Compound	Space group	Case	expt.	Theory	Remark	Result
ordered CaSe0.8Te0.2	No. 87	-	-	GW (G0W0@r2SCAN)	-	theoretical smallest valence-to-conduction band gap at the same k-point 4.230 eV
AgInSb	No. 107	-	-	LDA+SOC	-	density of electronic states g(E) within roughly 0.2 eV on either side of the Fermi level 0.463 states/eV per atom; avg. Fermi velocity vF 7.842 10⁵ m/s
NiCdC6N6	Fm-3m	-	-	SG4	-	volume 21.7 Å^3/atom
Mg2Mn2S3Se	No. 160	-	-	PET-OMat-S (machine-learned potential)	not the ground state	volume 23.5 Å^3/atom
cinnabar CdTe	P3121	-	CdTe (4-coordinated): bulk modulus = 42 GPa	PBEsol	-	bulk modulus B 47 GPa
Co5Al	No. 123	-	-	LDA	-	magnetic moment 1.14 Bohr magnetons per atom
KFeTa2O6	Fm-3m	-	-	MACE-MPA-0 (machine-learned potential)	not the ground state	volume 13.0 Å^3/atom
InAl4PSb4	No. 82	pressure: 1 GPa	-	r2SCAN+rVV10	-	hole effective mass (harmonic mean over directions) 0.248 m₀